Computed values

reaction Ni(iPr-dad)2* + O* → Ni(CH3CH(CH3)NCHCHNC(CH3)CH3)(iPr-dad)* + OH* on Ni(111), iPr-dad: 1,4-diisopropyl-1,4-diazabutadiene by rev-vdW-DF2 -> zero-point correction to the forward barrier -0.18 eV
a Si dangling bond (backed by three C) near the interface of SiO2 on the polar faces of 4H-SiC, 0.8 Å into the 4H-SiC from interface 1, the Si face, (0001), of 4H-SiC against SiO2, total charge -1, reaction: Si-H → bare Si + H in a nearby bond by r²SCAN (remark: one path at one site in one model; more than one step, with one saddle converged; only H's modes are counted; the same calculation in HSE06 missed its lab check) -> zero-point correction to the forward barrier (with hydrogen) -0.088 eV, zero-point correction to the forward barrier (with deuterium) -0.062 eV, zero-point correction to the reverse barrier (with hydrogen) -0.077 eV, zero-point correction to the reverse barrier (with deuterium) -0.055 eV, zero-point correction to the reaction energy (with hydrogen) -0.010 eV, zero-point correction to the reaction energy (with deuterium) -0.007 eV
elementary step Ru(acac)3* → Ru(CH3C(O)CHC(CH2)O)(acac)2* + H* on Ru(0001) with 13.2 Al nm⁻² preadsorbed, 1.59 nm² cell, acac: acetylacetonate by rev-vdW-DF2 (remark: the surface itself rearranges; the search may have missed a lower arrangement of the layer) -> zero-point correction to the forward barrier -0.18 eV